Computed values

Q: What does r2SCAN give for MoW8 (space group I4/mmm, tetragonal)?
A: The theoretical band gap with spin-orbit coupling is 0.00 eV.

Q: What does HSE06 give for Nb3SnSe6 (space group P6_3/mcm, hexagonal)?
A: The theoretical band gap with spin-orbit coupling is 0.00 eV.

Task: estimate the r2SCAN result for AlPt4Zr2Si3 (space group P-4m2, tetragonal).
Answer: theoretical band gap with spin-orbit coupling 0.00 eV

Q: What does r²SCAN+U give for AmCu6O8Cl (space group Fm-3m, cubic)?
A: The theoretical band gap with spin-orbit coupling is 0.00 eV.

Task: estimate the r2SCAN result for NiSn (space group Pbam).
Answer: theoretical band gap with spin-orbit coupling 0.00 eV

Q: What does r2SCAN give for Fr3PoF8 (space group I-42m)?
A: The theoretical band gap with spin-orbit coupling is 0.00 eV.

Q: What does r2SCAN give for In3Ir2Ba (space group Cmcm, orthorhombic)?
A: The theoretical band gap with spin-orbit coupling is 0.00 eV.

Q: What does r2SCAN give for PtMn2Sb6 (space group P-31m, trigonal)?
A: The theoretical band gap with spin-orbit coupling is 0.00 eV.

Q: What does r²SCAN+rVV10 give for Bi3Se2S2 (space group C2/m, monoclinic)?
A: The theoretical band gap with spin-orbit coupling is 0.00 eV.

Task: estimate the r2SCAN result for SnAg3Mg4 (space group R-3m, rhombohedral).
Answer: theoretical band gap with spin-orbit coupling 0.00 eV

Task: estimate the HSE06 result for HgIn2F2 (space group I4/mmm).
Answer: theoretical band gap with spin-orbit coupling 0.00 eV

Task: estimate the r2SCAN result for AuBa2Ge (space group Cmcm, orthorhombic).
Answer: theoretical band gap with spin-orbit coupling 0.00 eV

Task: estimate the HSE06 result for SnCuGeTe3 (space group P2_1/m, monoclinic).
Answer: theoretical band gap with spin-orbit coupling 0.00 eV

Task: estimate the HSE06 result for Tl4RhSbCl12 (space group P4/mmm).
Answer: theoretical band gap with spin-orbit coupling 1.42 eV

Task: estimate the HSE06 result for Sn2Te3 (space group R-3m, rhombohedral).
Answer: theoretical band gap with spin-orbit coupling 0.00 eV

Task: estimate the r2SCAN result for HfFe4Al8 (space group I4/mmm).
Answer: theoretical band gap with spin-orbit coupling 0.00 eV